Calculated properties

When LiZnAsO$_4$·H$_2$O (No. 33) is calculated with r2SCAN, the calculated E$_g$^dir is 4.11 eV.

When TaSbO$_5$ (No. 15) is calculated with r2SCAN, the calculated E$_g$^dir is 3.62 eV and the calculated E$_g$^SOC is 3.25 eV.

We ran r2SCAN+rVV10 on NaB(OH)4 (P21/c) and found that its calculated E$_g$^dir is 5.78 eV.

When titanium(IV) iodate (No. 2) is calculated with r2SCAN, the calculated E$_g$^dir is 2.89 eV and the calculated E$_g$^SOC is 2.78 eV.

We ran r2SCAN on LaBSe3 (Pna21) and found that its calculated E$_g$^dir is 2.32 eV.

When AgZnGaF$_6$ (No. 163) is calculated with r2SCAN, the calculated E$_g$^dir is 2.53 eV.

When thallium(I) orthovanadate (No. 44) is calculated with r2SCAN, the calculated E$_g$^dir is 2.89 eV and the calculated E$_g$^SOC is 2.67 eV.

We ran r2SCAN on In2GeS4 (Pnma) and found that its calculated E$_g$^dir is 0.91 eV.

When BaSrMgTeO$_6$ (No. 216) is calculated with r2SCAN, the calculated E$_g$^dir is 3.14 eV and the calculated E$_g$^SOC is 3.14 eV.

In the lab, WO3 (P21/c) shows a smallest direct gap of 3.5 eV (direct optical gap, photoelectrochemical). In the lab, WO3 (γ, monoclinic I) shows a band gap of 2.6 eV (298 K). When tungsten trioxide (No. 60) is calculated with r2SCAN, the calculated E$_g$^dir is 2.01 eV and the calculated E$_g$^SOC is 1.94 eV.

When SrCo2(PO4)2 (P-1) is calculated with r2SCAN+U, the calculated E$_g$^dir is 3.90 eV.

We ran r2SCAN+rVV10 on Ga$_2$HfF$_6$ (No. 136) and found that its calculated E$_g$^dir is 4.23 eV and its calculated E$_g$^SOC is 3.85 eV.

When Ba$_3$SrF$_8$ (No. 139) is calculated with r2SCAN, the calculated E$_g$^dir is 7.45 eV.

We ran r2SCAN on α-Zr$_2$N$_2$S and found that its calculated E$_g$^dir is 1.96 eV.

We ran r2SCAN on BaU2O7 (I41/amd) and found that its calculated E$_g$^dir is 2.38 eV and its calculated E$_g$^SOC is 1.97 eV.

When Cu$_3$VTe$_2$S$_2$ (No. 35) is calculated with r2SCAN, the calculated E$_g$^dir is 1.10 eV and the calculated E$_g$^SOC is 0.63 eV.

We ran r2SCAN on Mg$_7$SiN$_6$ (No. 72) and found that its calculated E$_g$^dir is 2.40 eV.

We ran r2SCAN on ErAgS$_2$ (No. 109) (remark: 4f levels left out) and found that its calculated E$_g$^dir is 2.58 eV.

When barium metavanadate (No. 12) is calculated with r2SCAN, the calculated E$_g$^dir is 3.27 eV.

When BaLa$_2$NiO$_5$ (No. 71) is calculated with r2SCAN+U, the calculated E$_g$^dir is 2.72 eV.

When NiS$_2$O$_6$F$_2$ (No. 147) is calculated with r2SCAN+U+rVV10, the calculated E$_g$^dir is 4.93 eV.

When Cs$_2$Cu$_3$ZrF$_{12}$ (No. 166) is calculated with r2SCAN, the calculated E$_g$^dir is 1.27 eV.

When BaZnSiO4 (P63) is calculated with r2SCAN, the calculated E$_g$^dir is 4.32 eV.

When Sr$_3$NiPtO$_6$ (No. 167) is calculated with r2SCAN+U, the calculated E$_g$^dir is 3.01 eV and the calculated E$_g$^SOC is 2.72 eV.

When barium dititanate (No. 12) is calculated with r2SCAN, the calculated E$_g$^dir is 2.84 eV.

As measured, AgInSnSe4 (tetragonal) has a band gap of 0.94 eV. When AgInSnSe$_4$ (No. 74) is calculated with r2SCAN+rVV10, the calculated E$_g$^dir is 0.43 eV and the calculated E$_g$^SOC is 0.27 eV.

When Li$_4$(BH$_4$)(NH$_2$)$_3$ (No. 199) is calculated with r2SCAN, the calculated E$_g$^dir is 4.31 eV.

In experiments on YNbO4 (C2/c), the band gap is 4.1 eV. We ran r2SCAN on yttrium niobate (No. 13) and found that its calculated E$_g$^dir is 4.20 eV.

We ran r2SCAN+U on chrysoberyl-type beryllium chromite and found that its calculated E$_g$^dir is 3.04 eV.

When LiFe(AsO4)(OH) (P-1) is calculated with r2SCAN+U, the calculated E$_g$^dir is 2.98 eV.

We ran r2SCAN on Ca5CuO6 (C2/m) and found that its calculated E$_g$^dir is 0.95 eV.

When Ca$_3$AlN$_3$ (No. 14) is calculated with r2SCAN, the calculated E$_g$^dir is 3.23 eV.